cadmium carbodiimide [R-3m], ruthenium-for-cadmium substitution (RuCd), 1 in 8 by DFT-r2SCAN => a-axis length 3.503 Å, unit-cell parameter c 14.46 Å, average nearest-neighbor distance at the 6-coordinate dopant site 2.172 Å, volume change per atom -3.076 %
Cl6 K2 Sn1 Sr1 [R3], neutral interstitial lithium atom (Li(i)), 30-atom cell by DD-r²SCANH (remark: doubtful) => calculated largest eigenvalue gap in the neighborhood of the Fermi level 3.379 eV